Simulation summary

Ga2Br2Cl (P-1) / r2SCAN+rVV10 / distance between the nearest gallium and chlorine atoms 2.33 Å / distance between the nearest gallium and bromine atoms 2.39 Å
Ba2Zn3Ga2 (C2/m) / r²SCAN / Zn–Zn nearest-neighbor distance 2.50 Å / distance between the nearest zinc and gallium atoms 2.60 Å / distance between the nearest barium and zinc atoms 3.51 Å